First-principles data

With B2GP-PLYP-D3(BJ)//ωB97X-D3(BJ), we obtain for the gas-phase dissociation AlCl(NEt2) → AlCl + NEt2 (remark: not checked against measurements) a dissociation energy at 0 K of 1.91 eV.
With PBE0-D3(BJ)//ωB97X-D3(BJ), we obtain for the gas-phase dissociation ZnMe(NiPr2) → ZnMe + NiPr2 (remark: not checked against measurements) a dissociation energy at 0 K of 2.95 eV.
Calculations on the splitting of a free MoCl$_4$I molecule into neutral MoCl$_4$ and I fragments with ωB97M-V//ωB97X-D3(BJ) (remark: not checked against measurements) yield a dissociation energy at 0 K of 0.34 eV.
With r2SCAN-D4//ωB97X-D3(BJ), we obtain for the gas-phase dissociation Si(O)Me → SiMe + O (remark: not checked against measurements) a dissociation energy at 0 K of 6.32 eV.